LiPO3 (P4122) by DD-r2SCANH → excess of the least direct gap over the band gap by DD-r2SCANH 0.00 eV
monoclinic double perovskite MoCaSr2O6 by DD-r2SCANH with spin-orbit coupling → excess of the least direct gap over the band gap by DD-r2SCANH 0.04 eV
Te2SO7 (Pmn2_1) by DD-r2SCANH with spin-orbit coupling → excess of the least direct gap over the band gap by DD-r2SCANH 0.07 eV
RbNaO (Cmcm) by DD-r2SCANH with spin-orbit coupling → excess of the least direct gap over the band gap by DD-r2SCANH 0.12 eV
TiAg3KS4 (P-43m) by DD-r2SCANH with spin-orbit coupling → excess of the least direct gap over the band gap by DD-r2SCANH 0.56 eV
K3CO3F (R-3c) by DD-r2SCANH → excess of the least direct gap over the band gap by DD-r2SCANH 0.00 eV
chalcopyrite CuGaS2 (I-42d) by DD-r2SCANH with spin-orbit coupling → excess of the least direct gap over the band gap by DD-r2SCANH 0.00 eV
claudetite (As2O3) (P21/c) by DD-r2SCANH with spin-orbit coupling → excess of the least direct gap over the band gap by DD-r2SCANH 0.24 eV
Lu2LaNaO5 (Cm) by DD-r2SCANH with spin-orbit coupling → excess of the least direct gap over the band gap by DD-r2SCANH 0.13 eV
Cs2AgLaCl6 (Fm-3m) by DD-r2SCANH with spin-orbit coupling → excess of the least direct gap over the band gap by DD-r2SCANH 0.25 eV
ThK2Cl6 (P-3) by DD-r2SCANH with spin-orbit coupling → excess of the least direct gap over the band gap by DD-r2SCANH 0.16 eV
BaYO4B (P-6m2) by DD-r2SCANH with spin-orbit coupling → excess of the least direct gap over the band gap by DD-r2SCANH 0.00 eV
K2COS2·2H2O (P1) by DD-r2SCANH → excess of the least direct gap over the band gap by DD-r2SCANH 0.12 eV
Mg(ClO4)2·4H2O (C2/m) by DD-r2SCANH → excess of the least direct gap over the band gap by DD-r2SCANH 0.11 eV
Zn3Na2KSb3 (P-6m2) by DD-r2SCANH with spin-orbit coupling → excess of the least direct gap over the band gap by DD-r2SCANH 0.05 eV
ilmenite CdTiO3 (R-3) by DD-r2SCANH with spin-orbit coupling → excess of the least direct gap over the band gap by DD-r2SCANH 0.10 eV
dilithium metasilicate (Cmc2_1) by DD-r2SCANH → excess of the least direct gap over the band gap by DD-r2SCANH 0.34 eV
PtCs2N2 (Immm) by DD-r2SCANH with spin-orbit coupling → excess of the least direct gap over the band gap by DD-r2SCANH 0.03 eV
hafnium disulphide (P6_3mc) by DD-r2SCANH with spin-orbit coupling → excess of the least direct gap over the band gap by DD-r2SCANH 0.85 eV
Lu2B4O12C2 (P-1) by DD-r2SCANH with spin-orbit coupling → excess of the least direct gap over the band gap by DD-r2SCANH 0.06 eV
IrNaCs2F6 (P-3m1) by DD-r2SCANH with spin-orbit coupling → excess of the least direct gap over the band gap by DD-r2SCANH 0.00 eV
Mg2BaBr6 (P-31m) by DD-r2SCANH with spin-orbit coupling → excess of the least direct gap over the band gap by DD-r2SCANH 0.00 eV
KNaO (P4/nmm) by DD-r2SCANH → excess of the least direct gap over the band gap by DD-r2SCANH 0.10 eV
Pb2O(SO4) (C2/m) by DD-r2SCANH with spin-orbit coupling → excess of the least direct gap over the band gap by DD-r2SCANH 0.19 eV
aluminium metaborate (C2) by DD-r2SCANH → excess of the least direct gap over the band gap by DD-r2SCANH 0.61 eV
silicon oxide phosphate (R-3) by DD-r2SCANH → excess of the least direct gap over the band gap by DD-r2SCANH 0.00 eV
LuHf2TaO8 (P1) by DD-r2SCANH with spin-orbit coupling → excess of the least direct gap over the band gap by DD-r2SCANH 0.09 eV
Na2ZnTiO4 (P1) by DD-r2SCANH with spin-orbit coupling → excess of the least direct gap over the band gap by DD-r2SCANH 0.21 eV
ZrCuSiAs-type ZnLaAsO (P4/nmm) by DD-r2SCANH with spin-orbit coupling → excess of the least direct gap over the band gap by DD-r2SCANH 0.00 eV
La2PCl3 (Pn-3m) by DD-r2SCANH with spin-orbit coupling → excess of the least direct gap over the band gap by DD-r2SCANH 0.00 eV
PtBa2H6 (Cmce) by DD-r2SCANH with spin-orbit coupling → excess of the least direct gap over the band gap by DD-r2SCANH 0.01 eV
Si3O4F4 (P212121) by DD-r2SCANH → excess of the least direct gap over the band gap by DD-r2SCANH 0.00 eV